Calculated properties

| formula | symmetry | method | formation energy [eV atom⁻¹] |
|---|---|---|---|
| LaN3Zr2 | P63/mmc | r²SCAN | -1.81 |
| Co4NZn2 | Cmmm | r²SCAN | 0.00 |
| AuPdTl3 | P3m1 | r2SCAN+rVV10 | -0.04 |
| Ba9K4Na14O18 | C2/m | r2SCAN+rVV10 | -1.92 |
| Au2CuAl | Pmm2 | PBEsol | -0.26 |
| CuLa3SiTe7 | P63 | r²SCAN | -1.25 |
| KScSeS | R3m | HSE06+D3 | -1.99 |
| Sr39LaCu15HgO64 | Cm | r2SCAN+U | -2.31 |